a (110)-oriented tetragonal Hf₅In surface (P4/mmm, tetragonal) (slab thickness = 6.6 Å) was studied in HSE06 (remark: doubtful: it includes the strain energy of another functional's geometry), where its surface energy equals 1.7 J/m2.
Within PBEsol, tetragonal Ba₃CaMg₄P₄H₄ (I4mm, tetragonal) is found to have a formation energy of -0.8 eV/atom.